DFT results

When BaO4Sn3 (P-62c, no. 190) is calculated with at 0 K, r2SCAN, the largest component of the clamped Pockels tensor is 2.25 pm/V, the maximum clamped electro-optic figure of merit n³r/ε (ε along the field) is 2.37 pm/V and the largest n³r at constant strain is 28.1 pm/V.